Computed values

compound, symmetry, system, method, remark, result
aqueous deprotonation with ligand loss [Cd(C2HO4)(H2O)5]⁺ → [Cd(C2O4)(H2O)4] + H2O + H⁺, -, "ligand, in any protonation state: oxalate", r²SCAN-D4/SMD//B3LYP-D4 with 12 explicit outer waters, the same calculation in ωB97M-V/SMD missed its lab check; the method's mean absolute error on like measurements is 2.6 log units, pK_a at 25 °C -1.0
GeSe2 glass, -, "reaction Ge-Se + H2S → Ge-SH + H-Se of one molecule with one Ge-Se bond, averaged over 3 representative bonds", r²SCAN+rVV10, "barely checked against measurements; a learned potential made the glass; probably about 0.2 eV too low, to judge by coupled cluster on molecules; at some sites it includes a lasting rearrangement of the glass", energy of the transition state with respect to the separated reactants (free molecule and glass) 1.19 eV
mixed H/Cl-terminated Si(111) obtained by exchanging 5.2 H per nm² for Cl on the fully H-capped top Si atoms, -, "one impact of a neutral 25 eV Ar atom, incident at 90° to the surface plane, undeflected path 1.16 Å from Cl and 1.16 Å from Si, respectively 2.0 Å above and 0.1 Å below the highest host atom, depth positive below that atom, target temperature 0 K", r²SCAN molecular dynamics, "one trajectory, not a mean", slab KE at t = 34.8 fs 8.84 eV; slab KE at t = 43.3 fs 10.26 eV; slab KE at t = 79.4 fs 7.46 eV; slab KE at t = 141 fs 10.03 eV; slab KE at t = 231.5 fs 5.93 eV; slab KE at t = 293.9 fs 6.20 eV
cleavage of the Si–Si bond in the Si cluster model Si(SiH3)(OH)2-SiH3 by HF in water, -, "1 extra explicit H2O, etchant concentration 1 mol/L, stepwise via adduct", ωB97M-V/C-PCM//B3LYP-D4, this method missed its lab check; the change with temperature is unreliable, "log₁₀(k_TST/s⁻¹) per bond (80 °C, [etchant] = 1 M) -3.5"
Si3H8* + F* → SiH3SiH2SiH2* + HF* at the Si-terminated (10-12) facet of TaSi2 with 15.7 F per nm² already preadsorbed, -, A = 1.53 nm², rev-vdW-DF2, "this method missed its lab check on clean surfaces' barriers; the layer has a lower arrangement that the search missed; the barrier may be far too high, as the path may not begin at the reactant's lowest pose; the surface itself rearranges; the layer rearranges into a higher form than its reference, and a lower one may exist; the search may have missed a lower arrangement of the layer; may include a further rebuilding of the surface; the clean surface was searched harder than the layer; it binds differently on the clean surface; the clean surface's value is doubtful", "transition-state destabilisation relative to the clean surface, both energies referenced to the gas (positive = less stable) 1.61 eV"
"bare Ge(111), with adatoms and rest atoms (2×2)", -, "etch step XeF2(g) → 2 F (each on 1 Ge) + Xe (near the surface, with no covalent bond to it) (XeF2 breaking its Xe-F bond), in-plane cell area of 1.66 nm²", r²SCAN+rVV10, -, change in the slab's outward dipole per simulation cell from the unreacted surface to the products before desorption -0.40 e Å
"hydroxylated monoclinic HfO2(001), with 7.6 bridging OH per nm²", -, "surface O atom (bonded to H and 2 Hf, and to Si of the adsorbate; 0.2 Å above the adsorbate-free surface's top heavy atom) beside the adsorbed product of the step O-H* + Si2Cl6 → O-Si(SiCl3)Cl2* + HCl (SiCl3 = trichlorosilyl), coverage 0.95 per nm²", r²SCAN on r²SCAN+rVV10 geometries, the product may have lower forms, "atoms-in-molecules (AIM) charge on O in the ground state -1.42 e; QTAIM charge of O in the presence of the core hole, including the hole's charge -0.89 e"
"Tl-doped InGaZnO4 (R3m, 6.25% of Zn sites, 7.7×10²⁰ cm⁻³)", -, "neutral impurities arranged periodically in a crystal with distinct Ga and Zn layers, at the pure host's r2SCAN lattice constants", r2SCAN meta-GGA, not checked against measurements, "average linear lattice strain if the cell were allowed to relax 0.339 %; strain along the c axis if the cell were allowed to relax 0.621 %; relative linear expansion perpendicular to c expected on cell optimization 0.198 %; ratio of linear lattice strain to dopant concentration, ε/N 4.42 Å^3; theoretical strain-induced band-gap shift (dopant lattice strain only) -0.046 eV"
B diffusion along the Σ5 (310)[001] symmetric tilt grain boundary in bcc Mo, -, -, GGA-PBEsol, the same calculation in r2SCAN missed its lab check, "energy of B in the substitutional position above its ground-state configuration there 2.14 eV; relative energy of interstitial B, referenced to the most stable B state there 0.00 eV"
O vacancy near the Si4O5N2-on-Si(001) interface after F addition to the defect, -, distance from interface 1 into the amorphous Si4O5N2: 1.5 Å, r2SCAN meta-GGA, one site in one model; the passivant doesn't stay bonded at the defect; the same calculation in HSE06 missed its lab check, energy of the +1/-1 charge transition level above the valence-band maximum of silicon 0.49 eV
wurtzite Zn0.67Mg0.33O with uncompensated vacancies on 4.17% of the O sites, -, "stress-free, one quasi-random Zn32Mg16O46 cell, uniform polarization reversal through the layered hexagonal structure", r²SCAN+rVV10, not checked against measurements, "polarization reversal barrier 55.5 meV per formula unit; reaction energy of polarization switching, E_final − E_initial, without dopant rearrangement -0.2 meV per formula unit; ferroelectric polarization Ps along c, half of the total reversal 2P_s 82.9 μC cm⁻²"
a-In-Zn-O (cation ratio In:Zn = 1:5), -, metal atom (of those within 4 Å) whose 1s level changes most at an O vacancy (charge +2), HSE06 ΔSCF on r²SCAN geometries, not checked against measurements; a learned potential made the glass; some sites aren't minima in HSE06; some sites include a lasting rearrangement of the glass, "Zn 2p binding energy shift scatter (1σ, 24 sites where the selected atom is Zn) 0.34 eV"
RuO2, P42/mnm, "C migration by the interstitial mechanism, at the highest saddle for diffusion in three dimensions, C next to 2 O", r2SCAN meta-GGA, "run without spin, though r2SCAN would give the crystal moments", shortest C-O interatomic distance 1.29 Å; shortest distance from C to any Ru site of the undistorted host lattice 1.40 Å; carbon hopping distance 1.05 Å
amorphous InGaZnO_x (In/Ga/Zn molar ratio 1/1/2), -, "H atom (of a hydroxyl; nearest O at 1.020 and 1.52 Å; its O has Zn at 1.96 Å (which has 4 O), Zn at 2.00 Å (5 O), In at 2.29 Å (6 O)) at interstitial H (charge +1; as a hydroxyl; nearest metals Zn at 2.4 Å, Zn at 2.4 Å, Zn at 2.5 Å, In at 2.7 Å and Zn at 2.8 Å)", r2SCAN meta-GGA, "such values missed their lab check, which had only other elements; a learned potential made the glass; includes a lasting rearrangement of the glass", ²H C_Q 0.148 MHz; quadrupolar asymmetry 0.06
"bare θ-TaN(0001), ending in Ta", -, "ordered monolayer of the amine C4H11N (R-NH2 → RNH2*, R = butyl), 3.84 molecules per nm², 2 per cell", rev-vdW-DF2, this kind of calculation missed its lab check; such tilts were far too large, average tail tilt angle from the surface normal 45.5 degrees
O at an interstitial site in amorphous In-Ga-Zn oxide (In:Ga:Zn = 3:2:1 at. ratio), -, -, DD-PBE0, a learned potential made the glass; not checked against measurements; it may sooner change its charge at most sites; a lower hop is often missed, "standard deviation over sites of the lowest single-hop barrier (charge 0, the O-O bond passes to another pair of O) 0.30 eV"
TiC, Fm-3m, "Ge on C's site, rich limits set by the pure elements or spontaneous vacancies, ignoring other compounds", r2SCAN meta-GGA, not checked against measurements, "solution energy of Ge under Ti-rich conditions, relative to bulk Ge 2.96 eV; solution energy of Ge under C-rich conditions, relative to bulk Ge 3.76 eV"
α-Al2O3, R-3c, "H_{i}-Ga_{Al}, charge 0, spin 1/2, about C3 symmetry, nucleus: Al with 6 O at 1.85 to 1.98 Å, 3.67 Å from the atom with the most spin, mean of 3 alike, the higher in isotropic coupling's size of 2 such", DD-PBE0 on HSE06 geometries, this charge is never the stable one; the isotropic part lacks core polarization, isotropic ²⁷Al HFCC 4.42 MHz; ²⁷Al dipolar hyperfine coupling b (A∥ = a_iso + 2b) 0.64 MHz
amorphous Ga2O3, -, "Ga atom (bonded to 4 O; 3.56 Å from the defect) at an O vacancy (charge 0; the missing O was bonded to 4 Ga; nearest metals Ga at 2.0 Å, Ga at 2.1 Å, Ga at 2.3 Å, Ga at 2.3 Å and Ga at 3.1 Å)", LAK on r²SCAN geometries, such values missed their lab check; a learned potential made the glass, NQCC C_Q for Ga-71 24.0 MHz
Si diffusion along the Σ13 (431)[-111] symmetric tilt grain boundary in bcc W, -, -, r2SCAN meta-GGA, this method missed its lab check, energy of Si in the substitutional position above its ground-state configuration there 0.00 eV; substitutional silicon–tungsten vacancy pair energy relative to the most stable silicon state there 1.69 eV; energy difference between the Si interstitial or interstitialcy and the most stable state of Si there 0.64 eV
reaction Rh(C2H4)2(acac)* → Rh(C2H4)2* + acac* on Rh(111) precovered with 5.7 NH per nm², -, "1.57 nm² cell, acac: acetylacetonate", optB88-vdW//rev-vdW-DF2, "the same calculation in rev-vdW-DF2 missed its lab check on clean surfaces' barriers; the barrier may be far too high, as the path may not begin at the reactant's lowest pose; it binds differently on the clean surface", "transition-state destabilisation relative to the clean surface, both energies referenced to the gas (positive = less stable) 1.78 eV"
amorphous In-Ga-Zn oxide (In:Ga:Zn = 10:1:1), -, "O atom (neighbours In at 2.01 Å (which has 5 O), In at 2.08 Å (6 O); 3.85 Å from the defect) at an O vacancy (charge +2; the missing O was bonded to 2 In and 1 Ga; nearest metals Ga at 1.3 Å, In at 2.4 Å, In at 2.5 Å, Zn at 2.9 Å and In at 3.3 Å)", r2SCAN meta-GGA, "not checked against measurements; a learned potential made the glass; includes a lasting rearrangement of the glass; without the cell's charged background, about 0.2 eV higher per unit of positive charge; with the core hole its sign may differ", initial-state contribution to the O 1s binding energy shift from the average over O atoms in the defect-free film -0.86 eV; defect-induced initial-state shift in the O 1s binding energy of the same atom -0.74 eV
monoclinic ZrO2, P21/c, "V_{O}-Ca_{Zr}, minimum-energy configuration at every charge state", DD-r²SCAN, the supercell may bias an open shell's anisotropy; not checked against measurements, "dE_f/dε_∥ ((001) biaxial strain, tension positive, charge state -1, EF = E_VBM) -89 meV/%; slope of defect formation energy vs. tensile strain, uniaxial stress along [100], charge -1, Fermi level at the valence band edge -85 meV/%"
CoSi2, Fm-3m, "random substitution of cobalt by palladium, Co-site fraction 9%, overall site fraction 2.9/100", GGA-PBEsol, -, DOS at EF 0.30 states/(eV atom)